Simulation summary

With r2SCAN+rVV10, we obtain for calcium ferrite-type TiScNaO4 a V/N of 11 A^3/atom.